Simulation summary

formula, symmetry, case, method, static ε_r
AlScP2, #156, at 4 gigapascals, DFT (PBE), 12.4